Simulation summary

WC-type MoP by DFT-r2SCAN => combined compliance S11 + S12 (0 K) 2.57 1/TPa, S13 at 0 K -0.76 1/TPa, S33 at 0 K 2.43 1/TPa